Q: What does DFT-PBEsol give for ordered Hf0.5Zr0.5O2 in P-4m2 ((001) plane strained biaxially by -2%) (remark: without LO-TO splitting)?
A: The maximum zone-center phonon frequency (no LO-TO splitting) is 698 cm-1.